W5Mo (P4/mmm)
functional: PET-MAD-S 1.6 (machine-learned potential)
volume: 15.9 Å³ per atom

hafnium(IV) telluride (P6_3mc), -0.8% biaxial strain in the (0001) plane
functional: r2SCAN+D3(BJ)
volume: 30.9 Å³ per atom

Zr4Ir4FeCoNi2Al4 (I-42m)
functional: SevenNet-l3i5 (machine-learned potential)
volume: 15.3 Å³ per atom

MgPt4PdSb (P4/mmm), +0.75% biaxial strain in the (001) plane
functional: DFT (r2SCAN)
volume: 17.0 Å³ per atom